DFT results

We ran r2SCAN+D4 on orthorhombic TaI2Cl3 in Pmmn, no. 59 and found that its ΔEf is -1.16 eV per atom. We ran r2SCAN+rVV10 on K2Pb2Se3 in I213 and found that its ΔEf is -0.93 eV per atom. We ran r2SCAN on cubic Mn2Co6H in Fm-3m, no. 225 and found that its ΔEf is 0.05 eV per atom. When HfB12 in Fm-3m is calculated with PBE, the ΔEf is -0.19 eV per atom. When orthorhombic LiSr2GaGe2 in Fmmm, no. 69 is calculated with r2SCAN, the ΔEf is -0.58 eV per atom. We ran r2SCAN on trigonal GeB2O3F2 in P31m, no. 157 and found that its ΔEf is -2.43 eV per atom. We ran r2SCAN on orthorhombic Mo3Mn3B8 in Pmm2, no. 25 and found that its ΔEf is -0.44 eV per atom. We ran PBE on orthorhombic CeCoB4 in Cmmm, no. 65 and found that its ΔEf is -0.53 eV per atom. We ran r2SCAN+rVV10 on Ra3IBr5 in Amm2 and found that its ΔEf is -2.44 eV per atom. When BaSiF6 (R-3m) is measured, the formation enthalpy is -705.6 kcal/mol (298 K). We ran r2SCAN0 on rhombohedral BaSiF6 in R-3m, no. 166 and found that its ΔEf is -3.96 eV per atom. When Li4TiV3O8 in C2/m is calculated with r2SCAN+U, the ΔEf is -2.59 eV per atom. We ran rev-vdW-DF2 on rhombohedral PbBi2Se4 in R-3m, no. 166 and found that its ΔEf is -0.43 eV per atom.